Ta2ZrSiC4 (space group P3m1); DFT-r2SCAN; DOS within ~0.2 eV of EF 0.570 states/eV per atom; Voigt–Reuss–Hill shear modulus 64.80 GPa; E_VRH 174.3 GPa; C11 301.5 GPa; C12 121.3 GPa; C13 144.7 GPa
GaAlFeTa6 (space group P-6); SCAN; DOS within ~0.2 eV of EF 0.556 states/eV per atom